* ZnCoFe₄O₈ (F4̄3m, cubic): r2SCAN+U enthalpy of formation -1.65 eV/atom
* Rb₂Pb₂S₃ (I2₁3, cubic): r2SCAN+rVV10 enthalpy of formation -0.92 eV/atom
* Tm₃CuSi₃ (C2/m, monoclinic): DFT (r2SCAN) enthalpy of formation -0.80 eV/atom
* MgMoN2 (P63/mmc): r2SCANh enthalpy of formation -1.06 eV/atom
* Pt5AlP (P4/mmm): DFT (r2SCAN) enthalpy of formation -0.66 eV/atom
* NiAs-type cobalt monoarsenide: r2SCAN+rVV10 enthalpy of formation -0.20 eV/atom [expt.: CoAs (Pnma): formation enthalpy -56.9 kJ/mol]
* Ca₂Al₇ (C2/m, monoclinic): DFT (r2SCAN) enthalpy of formation -0.18 eV/atom
* SiTe2 (Ibam): rev-vdW-DF2 enthalpy of formation 0.03 eV/atom